rhombohedral LiYPCl [#160], +2.25% biaxial strain parallel to (0001)
functional: AM05
CBM effective mass: 0.84 m_0

SbScO3 [P4mm]
functional: DFT-r2SCAN
CBM effective mass: 0.31 m_0

hexagonal CsRbMg2Br6 [#187]
functional: DFT (LDA)
CBM effective mass: 0.28 m_0

tetragonal LaYAl2O6 [#121], -1% biaxial strain parallel to (001)
functional: DFT-PBE
CBM effective mass: 0.66 m_0

cubic ZnO [#216]
functional: DFT-r2SCAN
CBM effective mass: 0.18 m_0
observed: ZnO (phase not stated): electron mass = 0.27 m_e (4 K)

monoclinic InAl5P6 [#8]
functional: revPBE
remark: doubtful
CBM effective mass: 0.36 m_0

orthorhombic ZrTiO4 [#65], -1% biaxial strain parallel to (001)
functional: DFT-PBEsol
remark: doubtful
CBM effective mass: 0.94 m_0

ZrSi2O6 [C222], -1.2% biaxial strain in the (001) plane
functional: DFT-PBEsol
CBM effective mass: 0.62 m_0

rhombohedral Mg2TiGeO6 [#146]
functional: DFT (LDA)
CBM effective mass: 1.38 m_0

monoclinic GeSn2N4 [#11]
functional: DFT-PBEsol
CBM effective mass: 0.13 m_0

2H-AgInO2
functional: DFT-PBE
remark: doubtful: the gap is so narrow that the bands may be inverted
CBM effective mass: 0.28 m_0

trigonal Mg3CdZn2Se6 [#156]
functional: DFT-r2SCAN
CBM effective mass: 0.16 m_0

h-BN [#194], (0001) biaxial strain, ε_∥ = +2%, ε_⊥ = 0
functional: DFT (LDA)
CBM effective mass: 0.50 m_0

Zn2GaIn3O8 [Cm]
functional: DFT-PBEsol
CBM effective mass: 0.14 m_0

orthorhombic ZrSnHf2Si4O16 [#71], (001) biaxial strain, ε_∥ = -3.6%, ε_⊥ = 0
functional: DFT-PBE
CBM effective mass: 0.73 m_0

hexagonal K5AgSe3 [#189]
functional: rSCAN
CBM effective mass: 0.29 m_0